Calculated properties

PET-OMat-S+D3(BJ) (machine-learned potential) predicts that KHCl2 (space group R-3m) (at the lattice parameters of KHBr2) has a stiffness matrix element C44 of 2.25 GPa, a ν_VRH of 0.246, a polycrystalline P-wave velocity of 2.542 km/s, a polycrystalline transverse sound velocity of 1.476 km/s and a Debye temperature from elastic wave velocities of 147.8 K.
DD-RSH-CAM predicts that Li2TaBiO6 (space group R3) (+4.5% shear strain between [0001] and [11-20]) has a calculated band gap E_g of 3.62 eV.